First-principles data

Calculations on the dissociation of adsorbed CH$_3$CH$_2$I into adsorbed C$_2$H$_5$ and I on PF$_3$-precovered Rh(111) (3.0 PF$_3$ per nm²) (1.01 nm² surface supercell) with harmonic transition-state theory on RPBE//rev-vdW-DF2 yield a decadic logarithm of the forward rate coefficient in s⁻¹ at 200 °C of 3.8, a decadic logarithm of the forward rate coefficient in s⁻¹ at 300 °C of 5.4, a decadic logarithm of the forward rate coefficient in s⁻¹ at 400 °C of 6.4 and a log10 of the reverse rate coefficient in s⁻¹ per surface site at 300 °C, for unit coverages of the reacting species of -3.9.